Computed values

| formula | space group | functional | result |
|---|---|---|---|
| orthorhombic Ti2O3 | No. 61 | r²SCAN+U | lowest optical vibration at Γ 77 cm⁻¹ |
| BiVO3 | P21/c | r²SCAN+U | lowest optical vibration at Γ 31 cm⁻¹ |
| CdIn3AsSe4 | R3m | r²SCAN+rVV10 | lowest optical vibration at Γ 33 cm⁻¹; highest vibration at Γ, with the longitudinal shift 239 cm⁻¹; largest principal static permittivity 9.8 |
| cubic TaVRe2 | No. 225 | r²SCAN | lowest optical vibration at Γ 177 cm⁻¹; highest vibration at Γ, without the longitudinal shift 240 cm⁻¹ |
| orthorhombic InGeSiP | No. 31 | r²SCAN+rVV10 | lowest optical vibration at Γ 62 cm⁻¹; highest vibration at Γ, with the longitudinal shift 469 cm⁻¹; polar coupling factor 1/ε∞ − 1/ε0 0.0102 |
| tetragonal NaAlTe2 | No. 140 | r²SCAN+rVV10 | lowest optical vibration at Γ 62 cm⁻¹; highest vibration at Γ, with the longitudinal shift 346 cm⁻¹ |
| GeS2 | C2/c | r²SCAN+rVV10 | lowest optical vibration at Γ 32 cm⁻¹; highest vibration at Γ, with the longitudinal shift 444 cm⁻¹; largest principal static permittivity 7.0 |
| GdScO3 | Pnma | r²SCAN | lowest optical vibration at Γ 84 cm⁻¹ |
| rhombohedral BaSr3Mn4O12 | No. 166 | r²SCAN+U | lowest optical vibration at Γ 77 cm⁻¹ |
| Pb7Sb2F20 | Imm2 | r²SCAN+rVV10 | lowest optical vibration at Γ 24 cm⁻¹; highest vibration at Γ, with the longitudinal shift 526 cm⁻¹; static permittivity across the layers 20.23 |
| tetragonal ZrMoO5 | No. 129 | r²SCAN+rVV10 | lowest optical vibration at Γ -105 cm⁻¹; highest vibration at Γ, with the longitudinal shift 1046 cm⁻¹ |
| rhombohedral NaSnBr3 | No. 161 | r²SCAN+rVV10 | lowest optical vibration at Γ 33 cm⁻¹; highest vibration at Γ, with the longitudinal shift 196 cm⁻¹; mean frequency of the polar vibrations 58 cm⁻¹ |
| rhombohedral MgSb2S4 | No. 166 | r²SCAN+rVV10 | lowest optical vibration at Γ 38 cm⁻¹; highest vibration at Γ, with the longitudinal shift 337 cm⁻¹; mean frequency of the polar vibrations 83 cm⁻¹ |
| triclinic Cr2Ti2O7 | No. 2 | r²SCAN+U | lowest optical vibration at Γ 153 cm⁻¹ |
| monoclinic TiNbVO6 | No. 8 | r²SCAN | lowest optical vibration at Γ 40 cm⁻¹ |
| Hg4MoO5 | P2/c | r²SCAN+rVV10 | lowest optical vibration at Γ 16 cm⁻¹; highest vibration at Γ, with the longitudinal shift 938 cm⁻¹ |
| orthorhombic KFeO2 | No. 33 | r²SCAN+U | lowest optical vibration at Γ 64 cm⁻¹ |
| monoclinic CaVO3 | No. 14 | r²SCAN+U | lowest optical vibration at Γ 119 cm⁻¹ |
| FeTi2TaO8 | Cmmm | r²SCAN+U | lowest optical vibration at Γ 88 cm⁻¹ |
| monoclinic Gd2CuTiO6 | No. 14 | r²SCAN+U | lowest optical vibration at Γ 77 cm⁻¹ |
| orthorhombic La2Ge3Te5Se5 | No. 31 | r²SCAN+rVV10 | lowest optical vibration at Γ 8 cm⁻¹; highest vibration at Γ, without the longitudinal shift 241 cm⁻¹ |
| rhombohedral BeGaAsTe | No. 160 | r²SCAN+rVV10 | lowest optical vibration at Γ 65 cm⁻¹; highest vibration at Γ, with the longitudinal shift 546 cm⁻¹; largest principal static permittivity 10.9 |
| Li2MgSn2Te4 | R-3m | r²SCAN+rVV10 | lowest optical vibration at Γ 38 cm⁻¹; highest vibration at Γ, with the longitudinal shift 336 cm⁻¹; mean frequency of the polar vibrations 58 cm⁻¹ |
| monoclinic BaAg9 | No. 12 | GGA-PBEsol | lowest optical vibration at Γ 20 cm⁻¹; highest vibration at Γ, without the longitudinal shift 199 cm⁻¹; frequency of Ba in step with its own copies 60 cm⁻¹ |
| In4Ge4Si4AsP3 | Cm | r²SCAN+rVV10 | lowest optical vibration at Γ 57 cm⁻¹; highest vibration at Γ, with the longitudinal shift 463 cm⁻¹; polar coupling factor 1/ε∞ − 1/ε0 0.0096 |
| orthorhombic Zr3SeS5 | No. 31 | r²SCAN+rVV10 | lowest optical vibration at Γ 30 cm⁻¹; highest vibration at Γ, with the longitudinal shift 404 cm⁻¹; static birefringence 3.10; lowest polar vibration 83 cm⁻¹ |
| trigonal LuHfIr6Te4 | No. 164 | r²SCAN+D4 | lowest optical vibration at Γ -25 cm⁻¹; highest vibration at Γ, without the longitudinal shift 215 cm⁻¹ |
| triclinic Gd3Y13O24 | No. 1 | r²SCAN | lowest optical vibration at Γ 104 cm⁻¹ |
| tetragonal Sc3C4 | No. 87 | GGA-PBEsol | lowest optical vibration at Γ 109 cm⁻¹; highest vibration at Γ, without the longitudinal shift 1679 cm⁻¹; root-mean-square frequency of the vibrations 545 cm⁻¹ |
| orthorhombic LaGdCuO4 | No. 57 | r²SCAN+U | lowest optical vibration at Γ -54 cm⁻¹ |
| BaBi2O4 | C2/m | r²SCAN+rVV10 | lowest optical vibration at Γ 38 cm⁻¹; highest vibration at Γ, with the longitudinal shift 673 cm⁻¹; static permittivity across the layers 9.70 |
| CuTa2O6 | C2/m | r²SCAN+U | lowest optical vibration at Γ -37 cm⁻¹ |